First-principles data

Crystal; Symmetry; System; Functional; Remark; Result
HZO; Pc; (Al_Zr–N_O) defect complex, polar orthorhombic phase, Hf and Zr in alternate (001) planes, charge -1, spin 1/2, on the O site with 1 Hf and 2 Zr at a mean 2.11 Å, about C1 symmetry, nucleus: Al with 5 O at 1.92 to 2.06 Å and 1 N at 1.97 Å, part of the defect, 1.97 Å from the atom with the most spin; r2SCAN on HSE06 geometries; the isotropic part lacks core polarization; "isotropic ²⁷Al hyperfine coupling a -37.9 MHz; axial ²⁷Al hyperfine coupling b (A∥ = a + 2b) 0.78 MHz"
single W adatom on Cu(111) with 0.25 ML Ge substituted into the top layer; -; -; transition-state theory on PBEsol; "not checked against measurements; the adatom is metastable, as it's lower once it enters or rearranges the surface; functionals disagree on its spin; the added element's arrangement is assumed; the prefactor is assumed, and may be tenfold off"; rate per path of exchange with a surface atom (25 °C) 2.6e+11 s⁻¹
(2×1)-reconstructed Ge(100) surface with each dimer capped by one OH and one H and all OH on the same side of the row; -; "band of the C-C stretch of CH3 bonded to C (mixed with the N-C stretch of CH3 bonded to N; the highest in wavenumber of 3 such; one mode per cell) at the reacting site after the step O-H* + Hf(NEtMe)4 → O-Hf(NEtMe)3* + HNEtMe, cell covering 1.3 square nanometres"; rev-vdW-DF2; the product may have lower forms; mean length of the stretching bonds 1.521 Å
tetragonal SrTiO₃(001) (SrO termination), clean at the outset, carrying 14.9 adsorbed HF per nm²; -; removal of one surface atom as SrF2(g), simulation cell with a 1.21 nm² cross-section parallel to the surface; RPBE//r2SCAN+rVV10; "not checked against measurements; a rebuilt layer, which a real surface needn't reach; an upper bound"; removal energy (at the easiest site found, with any ligands taken from the surface) 3.11 eV
bare amorphous InGaZnO4; -; "surface Ga atom (bonded to 3 O, and to N of the adsorbate; 2.6 Å below the adsorbate-free surface's top heavy atom) beside the adsorbed product of the step Hf(NMe2)3* → Hf(NMe2)2* + NMe2* (earlier: Hf(NMe2)4 dissociates at its bond to NMe2), coverage 0.86 per nm²"; r2SCAN ΔSCF on r2SCAN+rVV10 geometries; "its lab check passed, but had no case like this; one small patch, and a learned potential made the glass; the product may have lower forms"; "core-level Ga 2p3/2 binding-energy shift (relative to the substrate's own line) 0.24 eV; initial-state part of the Ga 2p3/2 shift (relative to the substrate's own line) 0.20 eV; final-state (screening) part of the Ga 2p3/2 shift (relative to the substrate's own line) 0.04 eV"
amorphous indium zinc oxide with an atomic In:Zn ratio of 1:5; -; "O atom (of a hydroxyl; neighbours Zn at 2.03 Å (which has 4 O), In at 2.24 Å (6 O), In at 2.26 Å (5 O); H at 1.011 Å; 1.01 Å from the defect) at interstitial H (charge +1; as a hydroxyl; nearest metals Zn at 2.3 Å, Zn at 2.4 Å, In at 2.5 Å, In at 2.7 Å and Zn at 2.9 Å)"; r2SCAN with a full core hole; "such values missed their lab check; a learned potential made the glass"; "shift of the onset of the O K-edge absorption (relative to the same atom without the defect) 1.55 eV; shift of the centroid of the O K-edge absorption (relative to the same atom without the defect) 1.35 eV"
wurtzite aluminum nitride; -; In_Al, charge-neutral; HSE06 (partly with r2SCAN force constants) + T-matrix; not checked against measurements; lowest resonant phonon-scattering frequency (sharp or broad, from the scattering phase shifts) 4.0 THz
zinc-blende boron nitride; -; N_B, net spin moment: 1 μB for charge -1, 0 μB for charge -2, metastable defect configuration for charge -2; HISS; such barriers missed their lab check, and real ones can be far lower; "classical capture barrier from the configuration-coordinate curves (electron capture at charge -1) 0.02 eV; Marcus capture barrier (electron capture at charge -1) 0.01 eV"